Simulation summary

We ran r2SCAN on BaMnO₆SrW (No. 216) (remark: doubtful: the cell and its end members may not have kept one structure) and found that its mixing energy relative to Ba₂MnWO₆ and Sr₂MnWO₆ in the Fm3̄m structure is 5.703 meV per atom.